Calculated properties

* amorphous SiO2 surface at a coverage of 4.1 F atoms per nm², reacted AlMe2Cl (split into CH3AlCl (on O) and CH3 (on Si)), adsorbed at a surface density of 0.69 × 10¹⁴ per cm²: r²SCAN on r²SCAN+rVV10 geometries (remark: one small patch, and a learned potential made the glass; the surface is metastable, as it has a lower form; other products may be lower) adsorbate-induced VL shift vs. the surface before adsorption -0.26 eV
* bare a-Al2O3, reacted H2O (split into OH (on Al) and H (on O)), adsorbed at a surface density of 0.90 × 10¹⁴ per cm²: r²SCAN on r²SCAN+rVV10 geometries (remark: one small patch, and a learned potential made the glass; other products may be lower) adsorbate-induced VL shift vs. the surface before adsorption -0.22 eV
* OH-terminated amorphous HfO2 (6.7 OH nm⁻²), intact adsorbed Si(OEt)4, adsorbed at a surface density of 0.84 × 10¹⁴ per cm²: r²SCAN on r²SCAN+rVV10 geometries (remark: one small patch, and a learned potential made the glass; a bond of the surface opens) adsorbate-induced VL shift vs. the surface before adsorption -0.40 eV
* NH2/NH-terminated β-Si3N4(0001) with 6.0 NH2 nm⁻² and 6.0 NH nm⁻², adsorbed product of the step N-H* + SiMe3Cl → N-SiMe3* + HCl, adsorbed at a surface density of 0.67 × 10¹⁴ per cm²: r²SCAN on r²SCAN+rVV10 geometries (remark: the product may have lower forms) adsorbate-induced VL shift vs. the surface before adsorption 0.18 eV
* clean (101) face of TiO2 in the anatase structure, reacted MoF6 (split into F5Mo (on O and Ti) and F (on Ti)), adsorbed at a surface density of 0.86 × 10¹⁴ per cm²: r²SCAN on r²SCAN+rVV10 geometries (remark: other products may be lower) adsorbate-induced VL shift vs. the surface before adsorption 0.63 eV
* Si(110), with one H on each top Si atom, reacted F2 (split into 2 × F (on Si)), coverage 0.80 per nm²: r²SCAN on r²SCAN+rVV10 geometries (remark: other products may be lower) adsorbate-induced VL shift vs. the surface before adsorption 0.38 eV
* Si0.5Ge0.5(100)-2×1 with 1 ML of H (one on every dimer atom), reacted C2H4 (turned into C2H5 (with H from the slab, on Si)), adsorbed at a surface density of 0.82 × 10¹⁴ per cm²: r²SCAN on r²SCAN+rVV10 geometries (remark: one random arrangement of the alloy; other products may be lower) adsorbate-induced VL shift vs. the surface before adsorption -0.20 eV
* pristine monoclinic ZrO2(-111), reacted H2O (split into OH (on Zr) and H (on O)), adsorbed at a surface density of 0.75 × 10¹⁴ per cm²: r²SCAN on r²SCAN+rVV10 geometries (remark: other products may be lower) adsorbate-induced VL shift vs. the surface before adsorption -0.05 eV
* bare a-InGaZnO4, intact adsorbed Hf(NMe2)4, adsorbed at a surface density of 0.86 × 10¹⁴ per cm²: r²SCAN on r²SCAN+rVV10 geometries (remark: one small patch, and a learned potential made the glass; partly dissociated, with a bond stretched by over 18%) adsorbate-induced VL shift vs. the surface before adsorption -1.49 eV
* AlN(0001), with NH2 on three in four of the top Al atoms and NH3 on the rest, intact adsorbed GaMe3, coverage 1.00 per nm²: r²SCAN on r²SCAN+rVV10 geometries (remark: the slab has an unscreened polarization field) adsorbate-induced VL shift vs. the surface before adsorption 0.86 eV